Computed values

hybrid DFT (HSE06) predicts that rhenium incorporated on the indium sublattice in zinc-blende InP (space group F-43m, cubic) (in its lowest form at each charge) has an ε(+2/+1) − E$_{VBM}$ at ΔV/V = -1.5% (hydrostatic) of 0.167 eV, an ε(+2/+1) − E$_{VBM}$ at ΔV/V = +1.5% (hydrostatic) of 0.233 eV, a (+2/+1) charge transition level above the VBM at -2% biaxial strain in the (001) plane of 0.092 eV, a (+2/+1) charge transition level above the VBM at +2% biaxial strain in the (001) plane of 0.122 eV, a (+2/+1) charge transition level above the VBM at -1% strain under uniaxial stress along [110] of 0.139 eV and a (+2/+1) charge transition level above the VBM at +1% strain under uniaxial stress along [110] of 0.179 eV.